{"formula": "KZnAs", "sg": "#194", "xc": "DFT-HSE06", "theoretical lowest direct bandgap [eV]": 1.16}
{"formula": "NaLaMgH6", "sg": "#143", "xc": "DFT-HSE06", "theoretical lowest direct bandgap [eV]": 4.39}
{"formula": "LiCoCrO4", "sg": "#74", "xc": "r2SCAN+U", "theoretical lowest direct bandgap [eV]": 0.91}
{"formula": "Li2GeN2", "sg": "#14", "xc": "DFT-HSE06", "theoretical lowest direct bandgap [eV]": 4.22, "theoretical E_g^SOC [eV]": 4.20}
{"formula": "Sb2O5", "sg": "C2/c", "xc": "DFT-HSE06", "theoretical lowest direct bandgap [eV]": 2.43}
{"formula": "anti-K2NiF4-type Ba4As2O", "xc": "DFT-HSE06", "theoretical lowest direct bandgap [eV]": 1.23}
{"formula": "CdAu2SiSeS3", "sg": "Cm", "xc": "DFT-HSE06", "theoretical lowest direct bandgap [eV]": 1.80, "ρ_calc [g/cm³]": 6.29, "energy above the convex hull of competing phases [meV/atom]": 154}
{"formula": "CaRuO4", "sg": "#2", "xc": "DFT-r2SCAN", "theoretical lowest direct bandgap [eV]": 0.97}
{"formula": "NdTa2O6F", "sg": "#74", "xc": "DFT-HSE06", "remark": "4f levels left out", "theoretical lowest direct bandgap [eV]": 4.96, "theoretical E_g^SOC [eV]": 4.64}
{"formula": "Gd2S3-type yttria", "xc": "DFT-HSE06", "theoretical lowest direct bandgap [eV]": 4.27, "experiment": "Y2O3 (cubic, Ia-3): band gap = 5.6 eV"}
{"formula": "rock-salt thallium(I) iodide", "xc": "DFT-HSE06", "theoretical lowest direct bandgap [eV]": 2.75, "experiment": "TlI (Cmcm): band gap = 2.79 eV"}
{"formula": "SnVO4", "sg": "#65", "xc": "DFT-HSE06", "theoretical lowest direct bandgap [eV]": 2.90, "ρ_calc [g/cm³]": 5.98, "energy above the convex hull of competing phases [meV/atom]": 25}